HSE06 hybrid DFT gives cubic ordered Al$_{0.75}$Ga$_{0.25}$ in Pm$\bar{3}$m a calculated band-gap energy of 0.00 eV.
HSE06 hybrid DFT predicts that tetragonal MoTaN in P4/nmm (constrained to the ZrTaN lattice) has a calculated band-gap energy of 0.00 eV.
PBEsol+DMFT gives tetragonal CdNiSnSe$_{4}$ in I$\bar{4}$ (remark: not the ground state) a calculated band-gap energy of 0.00 eV.
r2SCAN+rVV10 gives monoclinic W$_{3}$MoS$_{4}$O$_{4}$ in Pm (uniaxial strain ∥ [100]: -3%) a calculated band-gap energy of 1.01 eV.
rev-vdW-DF2 predicts that trigonal SnTiSe$_{2}$Te$_{2}$ in P3m1 has a calculated band-gap energy of 0.00 eV.
TM predicts that trigonal PbCd$_{2}$SSe$_{2}$ in P$\bar{3}$m1 (constrained to the PbSn$_{2}$SSe$_{2}$ lattice) has a calculated band-gap energy of 0.56 eV.
TM gives orthorhombic Nb$_{5}$Mo in Cmmm a calculated band-gap energy of 0.00 eV.
N12 predicts that Sc3CoNiZn in I4/mmm has a calculated band-gap energy of 0.00 eV.
r2SCAN meta-GGA predicts that hexagonal Ca$_{3}$NiAl$_{3}$Si$_{2}$ in P$\bar{6}$2m has a calculated band-gap energy of 0.00 eV.
DFT-LDA gives cubic ZrAgPdAl in F$\bar{4}$3m a calculated band-gap energy of 0.00 eV.
HISS gives MgCd2S2Te in P3m1 (at 6 GPa) a calculated band-gap energy of 1.37 eV.
HSE06+D3 predicts that CaMgSbCl in R-3m has a calculated band-gap energy of 2.11 eV.
r2SCAN meta-GGA gives Pd5PtAg2 in Immm a calculated band-gap energy of 0.00 eV.
HSE06 hybrid DFT predicts that TiSnTe4 in P3m1 (-0.75% biaxial strain in the (0001) plane) has a calculated band-gap energy of 0.00 eV.
AM05 gives tetragonal Ag$_{4}$CuSi in P4/mmm a calculated band-gap energy of 0.00 eV.
r2SCAN-L predicts that orthorhombic B$_{2}$PAs in Pmc2$_{1}$ (+1.2% equibiaxial strain in (001)) has a calculated band-gap energy of 0.97 eV.